bare Ru(10-10) slab, tetrakis(dimethylamido)hafnium adsorbed on a full inhibitor layer of aniline (bound by aniline → C6H6N* + ½ H2; 3.3 per nm²), less one molecule per cell,, simulation cell cross-section 0.92 nm² by transition-state theory on rev-vdW-DF2//r²SCAN+rVV10 (remark: not checked against measurements; crowded by its periodic images; its electronic state is in doubt; r2SCAN+rVV10's magnetism here may be an artefact; with estimated vibrations) → Arrhenius activation energy of molecular desorption at 250 °C 0.99 eV, log10 of the molecular desorption rate constant in s⁻¹ at 150 °C 7.3, log10 of the molecular desorption rate constant in s⁻¹ at 250 °C 9.6, log10 of the molecular desorption rate constant in s⁻¹ at 350 °C 11.1
Cu(100) surface with a c(2×2) half layer of Cl in fourfold hollows, RuO4 adsorbed, simulation cell cross-section 1.01 nm² by transition-state theory on r²SCAN+rVV10 (remark: not checked against measurements) → Arrhenius activation energy of molecular desorption at 250 °C 0.25 eV, log10 of the pre-exponential for desorption of the adsorbed molecule without reaction, in s⁻¹, at 250 °C 14.8, log10 of the molecular desorption rate constant in s⁻¹ at 150 °C 11.8, log10 of the molecular desorption rate constant in s⁻¹ at 250 °C 12.4, log10 of the molecular desorption rate constant in s⁻¹ at 350 °C 12.8, log10 of the molecular desorption rate constant in s⁻¹ at 450 °C 13.1
clean TiN(100) surface, Mo(CO)6 adsorbed on a full inhibitor layer of diethyl sulfide (bound by Et2S → C2H5S* + C2H5*; 2.2 per nm²), less one molecule per cell,, simulation cell cross-section 1.78 nm² by transition-state theory on rev-vdW-DF2//r²SCAN+rVV10 (remark: not checked against measurements; the inhibitors move aside, over an unknown barrier; with estimated vibrations) → Arrhenius activation energy of molecular desorption at 250 °C 0.78 eV, log10 of the molecular desorption rate constant in s⁻¹ at 150 °C 9.5, log10 of the molecular desorption rate constant in s⁻¹ at 250 °C 11.3, log10 of the molecular desorption rate constant in s⁻¹ at 350 °C 12.5
a-HfO2 with an OH site density of 6.7 sites/nm², bis(ethylbenzene)molybdenum adsorbed, simulation cell cross-section 1.19 nm² by transition-state theory on rev-vdW-DF2//r²SCAN+rVV10 (remark: not checked against measurements; crowded by its periodic images; one patch of a glass that a learned potential made) → Arrhenius activation energy of molecular desorption at 250 °C 1.03 eV, log10 of the molecular desorption rate constant in s⁻¹ at 150 °C 5.5, log10 of the molecular desorption rate constant in s⁻¹ at 250 °C 7.9, log10 of the molecular desorption rate constant in s⁻¹ at 350 °C 9.5, log10 of the molecular desorption rate constant in s⁻¹ at 450 °C 10.6
amorphous SiO2 surface with 4.1 F atoms per nm², MoOCl4 adsorbed, simulation cell cross-section 1.45 nm² by transition-state theory on rev-vdW-DF2//r²SCAN+rVV10 (remark: not checked against measurements; one patch of a glass that a learned potential made; the slab has a lower form) → Arrhenius activation energy of molecular desorption at 250 °C 0.44 eV, log10 of the molecular desorption rate constant in s⁻¹ at 150 °C 11.7, log10 of the molecular desorption rate constant in s⁻¹ at 250 °C 12.7
bare W(110) slab, tris(methylcyclopentadienyl)yttrium adsorbed on a full inhibitor layer of aniline (bound by aniline → C6H6N* + ½ H2; 2.7 per nm²), simulation cell cross-section 1.48 nm² by transition-state theory on rev-vdW-DF2//r²SCAN+rVV10 (remark: not checked against measurements; with estimated vibrations) → Arrhenius activation energy of molecular desorption at 250 °C 0.77 eV, log10 of the molecular desorption rate constant in s⁻¹ at 150 °C 9.0, log10 of the molecular desorption rate constant in s⁻¹ at 250 °C 10.8, log10 of the molecular desorption rate constant in s⁻¹ at 350 °C 12.0
Mo(110) + (2×1)-O(3-fold hollow) at θ = 1/2, HfCl4 adsorbed on a full inhibitor layer of butanethiol (bound by BuSH → C4H9S* + ½ H2; 5.0 per nm²), simulation cell cross-section 1.82 nm² by transition-state theory on optB88-vdW//r²SCAN+rVV10 (remark: not checked against measurements; with estimated vibrations) → Arrhenius activation energy of molecular desorption at 250 °C 0.53 eV, log10 of the molecular desorption rate constant in s⁻¹ at 150 °C 10.2, log10 of the molecular desorption rate constant in s⁻¹ at 250 °C 11.4, log10 of the molecular desorption rate constant in s⁻¹ at 350 °C 12.2
amorphous MoO3 with 4.1 OH/nm² (model of the native oxide on Mo), MoO2Cl2 adsorbed on a full inhibitor layer of ethanol (bound by EtOH + OH* → C2H5O* + H2O; 3.4 per nm²), simulation cell cross-section 1.46 nm² by transition-state theory on HSE06-D3(BJ)//r²SCAN+rVV10 (remark: not checked against measurements; one patch of a glass that a learned potential made; with estimated vibrations) → Arrhenius activation energy of molecular desorption at 400 °C 0.81 eV, log10 of the molecular desorption rate constant in s⁻¹ at 250 °C 10.3, log10 of the molecular desorption rate constant in s⁻¹ at 400 °C 12.1, log10 of the molecular desorption rate constant in s⁻¹ at 550 °C 13.1